DFT results

With r2SCAN+rVV10, we obtain for a 3-atom Sn cluster on the bare ZrN(100) surface (lowest-energy flat-lying configuration) a min. d(Sn–Sn), intracluster of 3.27 Å, a d_min(N_surf) of 2.23 Å, a total Bader charge of the cluster of -0.85 e, a net Hirshfeld spin moment of the cluster of 0.0 Bohr magnetons and an adhesion energy from a single-point free-cluster reference at the supported geometry (positive if bound) of 7.58 eV. Calculations on Sn_4/O-TiN(111) (full O layer on the next N sites) (most stable isomer not lying flat on the surface) with r2SCAN+rVV10 (remark: an idealized termination) yield a min. d(Sn–Sn), intracluster of 2.83 Å, a d_min(O_surf) of 2.18 Å, a total Bader charge of the cluster of 1.60 e, a net Hirshfeld spin moment of the cluster of 0.0 Bohr magnetons and an adhesion energy from a single-point free-cluster reference at the supported geometry (positive if bound) of 3.13 eV.